1. Lu<sub>2</sub>PN (P4/mmm): MACE-MPA-0 (machine-learned potential) heat of formation -1.41 eV per atom
2. Al<sub>2</sub>PAs (R3m): MACE-MPA-0+D3(BJ) (machine-learned potential) heat of formation -0.50 eV per atom
3. La<sub>2</sub>RuAlO<sub>6</sub> (Fm-3m): DFT-LDA heat of formation -3.05 eV per atom
4. LiHTaNbO<sub>6</sub> (R3): GGA-PBEsol heat of formation -2.35 eV per atom
5. In<sub>3</sub>GaN<sub>4</sub> (Pm): DFT-LDA heat of formation -0.32 eV per atom
6. Cu2BaO2 (I41/amd): GGA-PBEsol heat of formation -1.36 eV per atom
7. HfTiS<sub>4</sub> (P2<sub>1</sub>/m): MACE-MPA-0 (machine-learned potential) heat of formation -1.31 eV per atom
8. Al<sub>5</sub>P<sub>3</sub>As<sub>2</sub> (I-4m2): GGA-PBEsol heat of formation -0.51 eV per atom
9. In6PAs3Sb2 (P3m1): GGA-PBE heat of formation -0.02 eV per atom
10. ZrNbO<sub>2</sub> (P-6): GGA-PBE heat of formation -2.12 eV per atom
11. RbScTiO4 (I4mm): BLYP heat of formation -2.89 eV per atom
12. PbGeO<sub>2</sub> (Cm): DFT-LDA (remark: doubtful: it includes the strain energy of another functional's geometry) heat of formation -1.22 eV per atom
13. AgCu2Ga (F-43m): GGA-PBE heat of formation 0.01 eV per atom
14. CdSnI<sub>4</sub>, two-dimensional (2D) nanosheet: MACE-MPA-0 (machine-learned potential) heat of formation -0.72 eV per atom
15. In<sub>3</sub>PAs<sub>2</sub> (C222<sub>1</sub>): SCAN (remark: doubtful: it includes the strain energy of another functional's geometry) heat of formation -0.32 eV per atom
16. Al<sub>2</sub>Ga<sub>3</sub>N<sub>5</sub> (R3m): DFT-LDA heat of formation -1.18 eV per atom
17. RuNiAl2 (P4mm): MACE-MPA-0 (machine-learned potential) heat of formation -0.68 eV per atom
18. Rb<sub>2</sub>SnBrClI<sub>4</sub> (I4mm): r²SCAN heat of formation -1.31 eV per atom
19. Re1 S8 Ta1 V2 (No. 10): DFT-LDA (remark: doubtful: it includes the strain energy of another functional's geometry) heat of formation -0.94 eV per atom
20. PbZnSe2 (R-3m): r²SCAN (remark: doubtful: it includes the strain energy of another functional's geometry) heat of formation -0.56 eV per atom
21. NiAl (Pmmn): PET-OMat-S (machine-learned potential) heat of formation -0.45 eV per atom [lab value: NiAl (B2, Pm-3m): formation enthalpy -120 kJ/mol]
22. Fe<sub>2</sub>CoNiB<sub>2</sub> (Fmm2): PET-OMat-S (machine-learned potential) heat of formation -0.26 eV per atom
23. Hf<sub>2</sub>Zr<sub>5</sub>N<sub>7</sub> (C2/m), C2/m order with 48% unlike pairs: PET-OMat-S (machine-learned potential) heat of formation -1.82 eV per atom
24. Cd<sub>6</sub>SiGeO<sub>2</sub> (Imm2): r²SCAN (remark: doubtful: it includes the strain energy of another functional's geometry) heat of formation -0.19 eV per atom